a-In2O3, In atom (bonded to 5 O; 3.73 Å from the defect) at an O vacancy holding two H (charge +2; as one H on metal and a hydroxyl; the missing O was bonded to 4 In; nearest metals In at 2.0 Å, In at 2.3 Å, In at 2.4 Å, In at 3.0 Å and In at 3.7 Å) by r²SCAN (remark: such values missed their lab check, which had only other elements; a learned potential made the glass; the sign means little, as η is near 1) → quadrupole coupling C_Q of ¹¹⁵In 233 MHz, field-gradient asymmetry η 0.91
a-InGaZnO4 (cooling rate 3 K/ps), In atom (neighbours O at 2.05, 2.07, 2.13, 2.30, 2.39 and 2.51 Å; nearest metal Zn at 2.94 Å; 2.57 Å from the defect) at an O vacancy (charge +2; the missing O was bonded to 3 In; nearest metals In at 2.3 Å, In at 2.6 Å, In at 2.7 Å, Ga at 2.8 Å and Ga at 3.1 Å) by r²SCAN (remark: such values missed their lab check, which had only other elements; a learned potential made the glass; the sign means little, as η is near 1) → quadrupole coupling C_Q of ¹¹⁵In 355 MHz, field-gradient asymmetry η 0.94